| crystal | symmetry | system | theory | remark | E_surf [J m-2] | experimental value |
|---|---|---|---|---|---|---|
| rutile CrO2 | P42/mnm | (100) surface, slab thickness = 8.8 Å | DFT (LDA) | doubtful: it includes the strain energy of another functional's geometry | 1.50 | - |
| Fe2CoNi | P4/mmm | (110) surface, slab thickness = 4.1 Å | DFT-PBEsol | - | 2.25 | - |
| alpha-Zr | - | (0001) surface, slab thickness = 10.3 Å | DFT (r2SCAN) | doubtful: it includes the strain energy of another functional's geometry | 1.78 | Zr (α (hcp), P63/mmc): mean surface energy 1.9 J/m² |
| δ-TiH2 | Fm-3m | (110) surface, slab thickness = 4.6 Å | DFT (r2SCAN) | - | 1.67 | - |